DFT results

| formula | system | functional | remark | energy of the Mo interstitial or interstitialcy above the most stable state of Mo there [eV] |
|---|---|---|---|---|
| Mo diffusion along the coincidence interface of Ru(0001) with O-terminated α-quartz SiO2(0001) | 13:4 coincidence cell, rotation angle 13.9°, SiO$_2$ strained by -0.9% and -0.9% | RPBE | the same calculation in r2SCAN missed its lab check; an idealized interface; metastable, as the host can rebuild around the defect | 0.85 |